DFT results

r2SCAN+rVV10 gives the reaction HfCpCl3 → C5H4Cl3Hf* + H* (by C-H scission; HfCpCl3 = trichloro(cyclopentadienyl)hafnium) on bare Mo(110) surface (1.12 nm² supercell) (remark: other bonds change too) a transition-state Bader charge of the reacting Mo atom of 0.31 e, a transition-state Bader charge of the reacting C atom of -0.40 e and a transition-state Bader charge of the reacting H atom of -0.14 e.